DFT results

## beta-gallia in C2/m, #12, point defect N_O, 3-fold O site (2 tetrahedral Ga neighbors), q = 0, 1 unpaired e⁻, defect density 1e20 cm^-3
HSE06 (partly with r²SCAN force constants) + T-matrix and Boltzmann transport results
remark: the same calculation in r2SCAN missed its lab check; leaves out scattering by the defect's spin or reorientation
average defect scattering rate of 1.5 THz phonons from the force-constant difference alone: 0.087 ns⁻¹
average defect scattering rate of 2 THz phonons from the force-constant difference alone: 0.30 ns⁻¹
average defect scattering rate of 3 THz phonons from the force-constant difference alone: 1.3 ns⁻¹
average defect scattering rate of 4 THz phonons from the force-constant difference alone: 6.1 ns⁻¹
average defect scattering rate of 6 THz phonons from the force-constant difference alone: 18 ns⁻¹

## β-silicon carbide, point defect Te_C, charge state +1, 1 unpaired electron, free-carrier scattering neglected, defect concentration 1 × 10²⁰ cm⁻³
r²SCAN + T-matrix and Boltzmann transport results
remark: this method missed its lab check on dopants that give free carriers; the defect's scattering is probably a little low; leaves out scattering by the defect's spin or reorientation
average defect scattering rate of 2 THz phonons from the force-constant difference alone: 0.078 ns⁻¹
average defect scattering rate of 3 THz phonons from the force-constant difference alone: 0.47 ns⁻¹
average defect scattering rate of 4 THz phonons from the force-constant difference alone: 1.9 ns⁻¹
average defect scattering rate of 6 THz phonons from the force-constant difference alone: 28 ns⁻¹
average defect scattering rate of 8 THz phonons from the force-constant difference alone: 160 ns⁻¹
average defect scattering rate of 12 THz phonons from the force-constant difference alone: 96 ns⁻¹

## zinc-blende gallium(III) arsenide in F-43m, #216, point defect Si_i, charge state +2, free-carrier scattering neglected, defect concentration 1 × 10²⁰ cm⁻³
HSE06 (partly with r²SCAN force constants) + T-matrix and Boltzmann transport results
remark: the same calculation in r2SCAN missed its lab check on dopants that give free carriers; the defect's scattering is probably a little low; from a small supercell, whose images affect the defect strongly
average defect scattering rate of 0.5 THz phonons from the force-constant difference alone: 0.0061 ns⁻¹
average defect scattering rate of 1 THz phonons from the force-constant difference alone: 0.11 ns⁻¹
average defect scattering rate of 1.5 THz phonons from the force-constant difference alone: 1.5 ns⁻¹
average defect scattering rate of 2 THz phonons from the force-constant difference alone: 24 ns⁻¹
average defect scattering rate of 3 THz phonons from the force-constant difference alone: 75 ns⁻¹
average defect scattering rate of 4 THz phonons from the force-constant difference alone: 360 ns⁻¹

## indium gallium zinc oxide in R3m, #160, point defect Y_Zn, ordered approximant, net defect charge +1 e, 1×10²⁶ defects/m³, e-ph scattering omitted
PBEsol (partly with r²SCAN force constants) + T-matrix and Boltzmann transport results
remark: the same calculation in r2SCAN missed its lab check on dopants that give free carriers; the defect's scattering is probably a little low; the real, disordered material conducts heat much less well
average defect scattering rate of 0.5 THz phonons from the force-constant difference alone: 0.037 ns⁻¹
average defect scattering rate of 1 THz phonons from the force-constant difference alone: 0.51 ns⁻¹
average defect scattering rate of 1.5 THz phonons from the force-constant difference alone: 4.1 ns⁻¹
average defect scattering rate of 2 THz phonons from the force-constant difference alone: 10 ns⁻¹
average defect scattering rate of 3 THz phonons from the force-constant difference alone: 51 ns⁻¹
average defect scattering rate of 4 THz phonons from the force-constant difference alone: 18 ns⁻¹

## zinc-blende boron phosphide, point defect Ga_B, with 1 × 10²⁰ cm⁻³ of charge-neutral defects
r²SCAN + T-matrix and Boltzmann transport results
remark: this method missed its lab check
average defect scattering rate of 1.5 THz phonons from the force-constant difference alone: 0.017 ns⁻¹
average defect scattering rate of 2 THz phonons from the force-constant difference alone: 0.056 ns⁻¹
average defect scattering rate of 3 THz phonons from the force-constant difference alone: 0.30 ns⁻¹
average defect scattering rate of 4 THz phonons from the force-constant difference alone: 1.1 ns⁻¹
average defect scattering rate of 6 THz phonons from the force-constant difference alone: 13 ns⁻¹
average defect scattering rate of 8 THz phonons from the force-constant difference alone: 85 ns⁻¹

## cubic gallium(III) phosphide, substitutional vanadium impurity at the Ga site, neutral defect with 2 unpaired electrons, concentration 1 × 10²⁰ cm⁻³
r²SCAN + T-matrix and Boltzmann transport results
remark: this method missed its lab check; leaves out scattering by the defect's spin or reorientation
average defect scattering rate of 0.5 THz phonons from the force-constant difference alone: 0.0073 ns⁻¹
average defect scattering rate of 1 THz phonons from the force-constant difference alone: 0.13 ns⁻¹
average defect scattering rate of 1.5 THz phonons from the force-constant difference alone: 0.81 ns⁻¹
average defect scattering rate of 2 THz phonons from the force-constant difference alone: 3.3 ns⁻¹
average defect scattering rate of 3 THz phonons from the force-constant difference alone: 19 ns⁻¹

## diamond cubic silicon, point defect Ag_Si, charge state +1, free-carrier scattering neglected, defect concentration 1 × 10²⁰ cm⁻³
PBEsol (partly with r²SCAN force constants) + T-matrix and Boltzmann transport results
remark: the same calculation in r2SCAN missed its lab check on dopants that give free carriers; rough, as its electronic state depends on the k-points; the force constants are rough; sensitive to a small gap between the defect's levels
average defect scattering rate of 1 THz phonons from the force-constant difference alone: 2.9 ns⁻¹
average defect scattering rate of 1.5 THz phonons from the force-constant difference alone: 48 ns⁻¹
average defect scattering rate of 2 THz phonons from the force-constant difference alone: 290 ns⁻¹
average defect scattering rate of 3 THz phonons from the force-constant difference alone: 180 ns⁻¹
average defect scattering rate of 4 THz phonons from the force-constant difference alone: 140 ns⁻¹
average defect scattering rate of 6 THz phonons from the force-constant difference alone: 110 ns⁻¹

## wurtzite zinc(II) oxide in P63mc, #186, point defect Mg_Zn, with 1 × 10²⁰ cm⁻³ of charge-neutral defects
r²SCAN + T-matrix and Boltzmann transport results
remark: this method missed its lab check; the longest shear waves are probably too slow
average defect scattering rate of 0.5 THz phonons from the force-constant difference alone: 0.0020 ns⁻¹
average defect scattering rate of 1 THz phonons from the force-constant difference alone: 0.021 ns⁻¹